Simulation summary

When the F_O defect in amorphous InGaZnO4 with a low mass density of 5.53 g cm⁻³ (at an O site originally bonded to Zn at 2.07 Å, In at 2.09 Å, In at 2.15 Å, Zn at 2.17 Å, Fermi level at the conduction band minimum, against ½F2 and ½O2) is calculated with HISS (remark: a learned potential made the glass; not checked against measurements; one site in one model), the formation energy in charge state +1 is -0.61 eV. When gaseous WCl6 (10 Pa in 100 Pa N2) is calculated with unimolecular rate theory on PBE0-D3(BJ) (remark: the same calculation in ωB97M-V missed its lab check on main-group rates; spin-orbit coupling is treated only roughly), the log10 of the upper-bound overall first-order rate of one-step unimolecular decomposition in s⁻¹ at 100 °C is -11.8, the log10 of the upper-bound overall first-order rate of one-step unimolecular decomposition in s⁻¹ at 200 °C is -5.6, the log10 of the upper-bound overall first-order rate of one-step unimolecular decomposition in s⁻¹ at 300 °C is -1.7, the log10 of the upper-bound overall first-order rate of one-step unimolecular decomposition in s⁻¹ at 400 °C is 0.7 and the temperature at which the upper bound on the total single-step unimolecular decomposition rate constant reaches 0.01 s⁻¹ is 290 °C. We ran ωB97X-D3(BJ) on the transition state of the gas-phase reaction HfI4 + Si(OH)3(Si(OH)3) → Hf(Si(OH)3)I3 + SiI(OH)3 (singlet path; second reactant: a molecular model of an oxygen vacancy, which is an Si-Si bond; surface modeled: silica) (remark: another of the model's groups binds in the highest saddle, which may lie too low) and found that its length of the forming Si–I bond is 2.45 Å and its Mayer bond order of the incipient Si···I bond is 0.97. When Al(N(CH3)2)F/Al3Ti(110) (Al termination) is calculated with rev-vdW-DF2 (remark: this method missed its lab check), the ΔE_f (vs. Al(s), CH4(g), NH3(g), HF(g), H2(g)) is -1.47 eV. We ran LC-ωPBE-D3(BJ)/SMD//B3LYP-D4 on the H2O2 + GeH2(OH)(GeH3) reaction yielding H2O + GeH2(OOH)(GeH3) in water (undissociated species, c = 1 mol/L, pure H2O as implicit solvent only) (remark: checked against only a few measurements) and found that its Gibbs free energy of reaction at 25 °C is 8.2 kJ/mol. We ran r2SCAN+rVV10 on rescaled r2SCAN geometries on an interstitial O atom (O_i) in RhAl (Pm-3m, #221) (P_H2O = P_H2 = 1 bar, solid solution only, compounds not considered) (remark: not checked against measurements) and found that its log₁₀ solubility of O (O/host atomic ratio) at 100 °C is -36.5, its log₁₀ solubility of O (O/host atomic ratio) at 400 °C is -21.0 and its log₁₀ solubility of O (O/host atomic ratio) at 800 °C is -13.6. We ran PBE0-D3(BJ)//ωB97X-D3(BJ) on the gas-phase reaction e + NbCl5(CO) → NbCl4(CO) + Cl⁺ + 2e (remark: not checked against measurements) and found that its thermochemical reaction threshold ΔE(0 K) is 15.79 eV. When diffusion of the interstitial Cu in bulk rock-salt TiN is calculated with r²SCAN (remark: not checked against measurements), the migration energy is 1.21 eV. We ran r2SCAN+rVV10 on the reaction HfCl4 → HfCl3* + Cl* at a full inhibitor layer of 2,2,6,6-tetramethyl-3,5-heptanedione (enol) (bound by Hthd → C11H19O2* + ½ H2; 1.9 per nm²), less one molecule per cell, on clean Ru(0001) (surface cell area 1.57 nm²) and found that its Bader net atomic charge of the reacting Hf at the saddle point is 2.07 e and its Bader net atomic charge of the reacting Cl at the saddle point is -0.57 e. We ran HSE06 on r2SCAN geometries on Ge (Fd-3m) with Ga on 1.85% of the Ge sites (8.1×10²⁰ cm⁻³) (periodic array of neutral dopants, at the undoped r2SCAN lattice, no spin-orbit coupling, conduction band edge taken at L) (remark: this method missed its lab check) and found that its absorption-edge upshift ΔE (undoped host + jellium, same hole concentration p) is 0.656 eV, its m*_h,opt of the undoped host at matched carrier density with jellium compensation is 0.293 m₀ and its unscreened plasma frequency ħω_p (undoped host, same hole density, compensating jellium) is 1.95 eV. When a free-standing 0.62 nm thick (111) film of NiSi2 (Fm-3m, #225) (6 atomic planes, both sides ending in Si 0.78 Å above the adjacent Ni plane as cut, ordered N overlayer adsorbed on the upper side at 8 atoms nm⁻², current in the [10-1] direction at 300 K) is calculated with RPBE on rescaled r2SCAN geometries (remark: not checked against measurements), the width-normalized ballistic conductance at ΔE_F = -0.2 eV is 4.05 G₀/nm, the width-normalized ballistic conductance at ΔE_F = -0.1 eV is 3.76 G₀/nm, the width-normalized ballistic conductance at ΔE_F = +0.1 eV is 3.24 G₀/nm and the width-normalized ballistic conductance at ΔE_F = +0.2 eV is 3.06 G₀/nm. When the reaction cyclo[CH(SiCl3)CHCHCHCH]* → cyclo[CH(SiCl2)CHCHCHCH]* + Cl* on Sc/Si-terminated ScSi(010) (axes c < a < b) is calculated with harmonic transition-state theory on RPBE//rev-vdW-DF2, the base-10 logarithm of the forward reaction rate constant in s⁻¹ at 200 °C is 9.2, the base-10 logarithm of the forward reaction rate constant in s⁻¹ at 300 °C is 9.7, the base-10 logarithm of the forward reaction rate constant in s⁻¹ at 400 °C is 10.1 and the common logarithm of the reaction probability per molecule striking the surface from the gas at 300 °C is -5.5. We ran r2SCAN ΔSCF on r2SCAN+rVV10 geometries on an O atom (bonded to Mo) of intact adsorbed MoO2Cl2 on bare monoclinic-phase HfO2 (001) substrate (at a coverage of 0.95/nm²) (remark: its lab check passed, but had no case like this; the surface is metastable, as it has a lower form; partly dissociated, with a bond stretched by over 18%; at best metastable, as a reacted form is lower; a bond of the surface opens) and found that its O 1s BE (vs. E_vac of the adsorbate-free surface, one-point calibration to experiment) is 536.37 eV, its ΔE_B(O 1s) relative to the substrate line is 0.32 eV, its O 1s initial-state shift vs. the substrate line is 0.77 eV and its final-state (screening) contribution to the O 1s binding energy shift from the substrate line is -0.45 eV. When the reaction Si-O + H2 → Si-H + H-O of one molecule with one Si-O bond in organosilicate glass (SiCOH) with CH2 as a quarter of its bridges (modelled as Si32C16O48H32) (at one 1.63 Å bond picked as typical, with the attacked Si bonded to 4 O, and the leaving O to 2 Si at an angle of 144° to the bond, in the product) is calculated with r2SCAN+rVV10 (remark: the glass is a bond-switching model), the atoms-in-molecules (AIM) charge on the Si undergoing attack is 3.13 e, the Bader effective charge of the departing O atom is -1.47 e, the net Bader charge on the reacting molecule's attacking H is -0.67 e and the q_Bader(transferred H) is 0.65 e. We ran a collision-limit estimate on r2SCAN-D4//PBE0-D3(BJ) on the gas-phase reaction InCl2(NHiPr) → InCl2 + NHiPr (remark: not checked against measurements) and found that its log10 of the upper-bound first-order rate constant (s⁻¹) in the high-pressure limit at 200 °C is -6.7, its log10 of the upper-bound first-order rate constant (s⁻¹) in the high-pressure limit at 300 °C is -2.1 and its log10 of the upper-bound first-order rate constant (s⁻¹) in the high-pressure limit at 400 °C is 1.2. When the third transition state in the aqueous oxidation of the Ge-H bond of GeF3-H by H2O2 (3 further explicit waters, etchant at 1 mol/L, multistep oxidation; at this point: H-O forms, Ge-H breaks and O-O breaks) is calculated with B3LYP-D4/C-PCM, the d(Ge–H) for the bond to the leaving group is 1.625 Å and the modulus of the imaginary frequency ω_i is 804 cm^-1.